Simulation summary

With RPBE, we obtain for Mg at the Σ17 (410)[001] symmetric tilt grain boundary in fcc Cu (one solute atom per 0.79 nm²) (remark: the same calculation in r2SCAN missed its lab check) a segregation energy at the preferred site with respect to the substitutional position in bulk Cu (negative = exothermic) of -0.85 eV.